We ran r²SCAN on rhombohedral Na$_4$Pm$_3$SmS$_8$ [R$\bar{3}$m, No. 166] and found that its energy above the convex hull is 0.0 meV per atom and its theoretical density is 4.04 g/cm³.
When tetragonal Ce$_2$Ni$_3$CuSi$_4$ [P$\bar{4}$m2, No. 115] is calculated with r²SCAN, the 3d-projected electron count per Cu site in the occupied bands is 9.6, the band center ε_3d − E$_F$ of occupied Cu states is -3.72 eV, the 3p-projected electron count per Si site in the occupied bands is 2.9 and the band center ε_3p − E$_F$ of occupied Si states is -3.29 eV.
When rhombohedral NiCo$_2$RhO$_6$ [R3, No. 146] is calculated with HSE06, the theoretical E$_{gap}$ is 0.30 eV.
We ran r²SCAN on trigonal Sc$_2$ZrIr$_2$ [P$\bar{3}$m1, No. 164] and found that its density of states at the Fermi level is 0.53 per eV per atom.
When orthorhombic ThRu$_2$B$_2$ [Fddd, No. 70] is calculated with r²SCAN, the Re ε$_r$ at 633 nm wavelength is 9.0 and the dielectric loss factor ε″ at 633 nm wavelength is 26.
When rhombohedral LiGdPo$_2$ [R$\bar{3}$m, No. 166] is calculated with r²SCAN+rVV10, the 5d-projected electron count per Gd site in the occupied bands is 1.9, the gadolinium 5d band centre (filled states only, valence band top at zero) is -2.40 eV, the 4f-projected electron count per Gd site in the occupied bands is 7.1, the gadolinium 4f band centre (filled states only, valence band top at zero) is -5.53 eV, the 6p-projected electron count per Po site in the occupied bands is 4.7 and the polonium 6p band centre (filled states only, valence band top at zero) is -2.01 eV.
We ran r²SCAN on tetragonal SrCuAgAs$_2$ [P4/nmm, No. 129] and found that its Im ε$_{inter}$ at ħω = 0.5 eV is 39, its Im ε$_{inter}$ at ħω = 0.75 eV is 18, its Im ε$_{inter}$ at ħω = 1 eV is 9.5, its Im ε$_{inter}$ at ħω = 1.25 eV is 5.7, its Im ε$_{inter}$ at ħω = 1.5 eV is 4.2 and its Im ε$_{inter}$ at ħω = 2 eV is 3.1.
When rhombohedral RhIr$_2$Pt [R3m, No. 160] is calculated with r²SCAN, the 4d-projected electron count per Rh site in the occupied bands is 8.2, the band center ε_4d − E$_F$ of occupied Rh states is -3.04 eV, the 5d-projected electron count per Ir site in the occupied bands is 7.8, the band center ε_5d − E$_F$ of occupied Ir states is -3.97 eV, the 5d-projected electron count per Pt site in the occupied bands is 8.9 and the band center ε_5d − E$_F$ of occupied Pt states is -3.90 eV.
We ran r²SCAN on Ca3SbO6 [C2/m] and found that its ⟨V$_{Bader}$⟩(Ca) is 12.2 Å^3, its ⟨V$_{Bader}$⟩(Sb) is 8.8 Å^3 and its ⟨V$_{Bader}$⟩(O) is 15.2 Å^3.
When hexagonal MgZnGa [P$\bar{6}$m2, No. 187] is calculated with r²SCAN, the plasma frequency is 8.32 eV, the rms band velocity at the Fermi level is 12.8 ×10⁵ m/s, the ρλ is 9.62 ×10⁻¹⁶ Ω m², the lowest plasma frequency ω$_p$ is 6.91 eV, the plasma frequency along the direction where it is highest is 10.58 eV and the electrical resistivity times electron mean free path (ρ·λ) for transport along the best axis is 6.76 ×10⁻¹⁶ Ω m².
We ran r²SCAN+rVV10 shifted to the HSE06 gap on Cs2IBr7 [I4/mmm] and found that its refractive index in the long-wavelength limit is 2.46, its ion-clamped dielectric constant is 6.07, its index of refraction n for 589 nm light is 3.34, its long-wavelength Δn is 0.010, its birefringence (λ = 589 nm) is 0.137 and its photon energy hν at the 1 per micron onset of direct absorption is 2.31 eV.
We ran r²SCAN on monoclinic Ni$_2$Zn [C2/m, No. 12] and found that its net magnetic moment μ is 0.18 μB/atom.
We ran r²SCAN+rVV10 on tetragonal Cs$_2$TlLaO$_4$ [I$\bar{4}$, No. 82] and found that its effective mass of electrons is 0.65 mₑ.
When Li3Y2PuTe6 [C2/m] is calculated with r²SCAN+rVV10, the 5p-projected electron count per Te site in the occupied bands is 4.7 and the tellurium 5p band centre (filled states only, valence band top at zero) is -2.12 eV.
We ran r²SCAN on trigonal RbNbMoO$_6$ [P3, No. 143] and found that its volume is 16.7 Å³ per atom.
We ran r²SCAN+U on tetragonal Ra$_2$Cu$_3$O$_4$Cl$_2$ [I4/mmm, No. 139] and found that its magnitude of the Cu spin magnetic moment with spin-orbit coupling is 0.62 μ_B and its spin contribution to the total magnetic moment with SOC is 1.00 μB per formula unit.
We ran r²SCAN on monoclinic Ru$_5$Ir$_7$ [Cm, No. 8] and found that its volume is 13.9 Å³ per atom.
When KMgAlCl6 [P-31c] is calculated with r²SCAN+rVV10, the heat of formation is -2.09 eV atom⁻¹.
When cubic TaFeRhGa [F$\bar{4}$3m, No. 216] is calculated with r²SCAN, the L* is 75, the color coordinate a* is 1, the b* coordinate in CIELAB colour space is -1 and the colour coordinate C* (CIELAB) is 2.
We ran r²SCAN+rVV10 on tetragonal Tl$_2$PbCl$_2$F$_2$ [I4/mmm, No. 139] and found that its energy above the convex hull is 85 meV per atom, its atomization energy per atom is 3.46 eV atom⁻¹, its theoretical density is 6.68 g/cm³ and its formation energy with SOC is -1.616 eV atom⁻¹.
We ran r²SCAN on trigonal Rb$_3$AcSb$_2$O$_6$ [P$\bar{3}$m1, No. 164] and found that its V$_{zz}$ at the Ac nucleus is -8.54 ×10²¹ V/m², its asymmetry parameter η of the Ac EFG tensor is 0.00, its V$_{zz}$ at the Sb nucleus is -30.6 ×10²¹ V/m², its asymmetry parameter η of the Sb EFG tensor is 0.00, its size of the Sb NMR quadrupolar coupling C$_Q$ is 402 MHz and its highest nuclear quadrupole resonance frequency of antimony is 120 MHz.
When monoclinic Mg$_3$InGa$_3$ [C2/m, No. 12] is calculated with r²SCAN, the reflectivity for light of wavelength 450 nm is 75 %, the reflectivity for light of wavelength 550 nm is 73 %, the reflectivity for light of wavelength 633 nm is 70 % and the reflectivity for light of wavelength 650 nm is 70 %.
When tetragonal FeNiAu$_2$ [P4mm, No. 99] is calculated with r²SCAN, the maximum ρλ over the transport axes is 13.1 ×10⁻¹⁶ Ω m² and the current spin polarisation P is 70 %.
We ran r²SCAN on tetragonal Ca$_2$MgAg$_5$ [I4/mmm, No. 139] and found that its V$_{zz}$ at the Ca nucleus is -0.59 ×10²¹ V/m², its asymmetry parameter η of the Ca EFG tensor is 0.00, its size of the Ca NMR quadrupolar coupling C$_Q$ is 0.579 MHz, its highest nuclear quadrupole resonance frequency of calcium is 0.124 MHz, its V$_{zz}$ at the Mg nucleus is 0.19 ×10²¹ V/m² and its asymmetry parameter η of the Mg EFG tensor is 0.00.
When orthorhombic LaIn$_4$ [Imma, No. 74] is calculated with r²SCAN, the shortest In–In distance is 2.95 Å and the nearest-neighbour bond length d(La–In) is 3.37 Å.
When orthorhombic SrAgSn$_2$ [Cmcm, No. 63] is calculated with r²SCAN, the dip position in the reflection spectrum is 550 nm and the reflectivity at the dip is 45 %.
We ran r²SCAN on monoclinic CuS$_2$ [C2/m, No. 12] and found that its elastic tensor component C$_{44}$ is 22.0 GPa, its elastic tensor component C$_{55}$ is 38.4 GPa, its elastic tensor component C$_{66}$ is 32.6 GPa, its elastic tensor component C$_{15}$ is -13.1 GPa, its elastic tensor component C$_{25}$ is 4.5 GPa and its elastic tensor component C$_{35}$ is 16.1 GPa.
We ran r²SCAN on orthorhombic La$_6$AuIn$_5$ [Immm, No. 71] and found that its volume is 30.4 Å³ per atom.
We ran r²SCAN on Sc2RuAg2 [I4/mmm] and found that its unscreened Drude plasma frequency ħω_p is 4.01 eV, its lowest principal unscreened plasma frequency is 3.38 eV, its lowest volume plasmon energy E$_p$ is 10.69 eV, its solar absorptance of an opaque sample is 44 %, its luminous transmittance T$_{lum}$ for a 10 nm thin film is 29 % and its hyperbolic bandwidth is 0.00 eV.
When tetragonal MoCrPt$_{14}$ [P4/mmm, No. 123] is calculated with r²SCAN, the DOS at E$_F$ with SOC is 1.04 per eV per atom.
We ran r²SCAN on trigonal Hf$_4$Zn$_2$CN [P$\bar{3}$m1, No. 164] and found that its Hf 5d projected DOS at the Fermi level (states/eV per Hf atom) is 0.65, its Zn 3d projected DOS at the Fermi level (states/eV per Zn atom) is 0.021, its C 2p projected DOS at the Fermi level (states/eV per C atom) is 0.10 and its N 2p projected DOS at the Fermi level (states/eV per N atom) is 0.089.
We ran r²SCAN on rhombohedral La$_3$PrZr$_4$O$_{14}$ [R$\bar{3}$m, No. 166] and found that its ⟨V$_{Bader}$⟩(La) is 18.2 Å^3, its ⟨V$_{Bader}$⟩(Pr) is 17.2 Å^3, its ⟨V$_{Bader}$⟩(Zr) is 10.2 Å^3 and its ⟨V$_{Bader}$⟩(O) is 14.5 Å^3.